## V_O with 2 N substituted for 2 adjacent O near the amorphous SiO2/amorphous InGaZnO4 interface (model 2), distance from interface 1 into the amorphous InGaZnO4: 3.2 Å
DFT-r2SCAN results
remark: one site in one model; a metastable level in HSE06; the glass itself may hold the carrier; a nearby site is lower; a lower state of another sort isn't counted; includes a wider rearrangement of the stack; the same calculation in HSE06 missed its lab check
transition level above valence band of amorphous InGaZnO4 (+1/0): 0.62 eV

## O vacancy with 2 neighboring O replaced by 2 N, near the a-Al2O3/a-InGaZnO4 interface, distance from interface 1 into the amorphous InGaZnO4: 1.5 Å
HISS results
remark: one site in one model; the glass itself may hold the carrier; the same calculation in HSE06 missed its lab check
transition level above valence band of amorphous InGaZnO4 (+2/0): 2.76 eV